[ωB97X-D3(BJ)] gaseous GeF4(PH3)⁺, doublet, in loosely held pieces, cation of: tetrafluoro(phosphine)germanium: minimum interatomic separation between Ge and F = 1.684 angstrom, Ge–P interatomic distance = 4.268 angstrom
[PBE0-D3(BJ)] gaseous GeF4(NCMe), NCMe: acetonitrile: shortest Ge-F distance, centre to ligand = 1.702 angstrom, longest Ge-F bond length, centre to ligand = 1.712 angstrom, Ge-N bond length (central atom to ligand) = 2.288 angstrom, partial charge on the central Ge from IAO population analysis = 1.97 e, central-atom Ge charge from Bader charge analysis = 2.73 e
[ωB97X-D3(BJ)] gaseous GeF2(OH), name: difluoro(hydroxo)germanium: shortest center-to-ligand Ge-F distance = 1.728 angstrom, longest Ge–F distance from the central atom to a ligand = 1.739 angstrom, Ge–O interatomic distance = 1.764 angstrom, bond angle ∠(F–Ge–F) = 106 deg, F-Ge-O bond angle (min.) = 105 deg, maximum F-Ge-O angle = 108 deg
[ωB97X-D3(BJ)] gaseous GeF4(OMe2), name: (dimethyl ether)tetrafluorogermanium: shortest center-to-ligand Ge-F distance = 1.716 angstrom, longest Ge–F distance from the central atom to a ligand = 1.723 angstrom, Ge–O interatomic distance = 2.165 angstrom, smallest ∠(F–Ge–F) = 98 deg, max. bond angle F-Ge-F = 119 deg, F-Ge-O bond angle (min.) = 82 deg
[ωB97X-D3(BJ)] gaseous GeF4(NCMe)⁺, doublet, in loosely held pieces, cation of: (acetonitrile)tetrafluorogermanium: minimum interatomic separation between Ge and F = 1.678 angstrom, Ge–N interatomic distance = 1.904 angstrom